Computed values

PBEsol predicts that a freestanding sheet of SnCdSSe (in-plane ε_xx = ε_yy = -0.8%) has an energy relative to the unstrained structure of 0.788 meV/atom and a mean normal membrane stress (tension positive) of -0.226 N/m.

PBE predicts that Li₂ScTiRh₄ [R3̄m, No. 166] has a N(E) within ~0.2 eV of E_F of 0.464 states/eV per atom.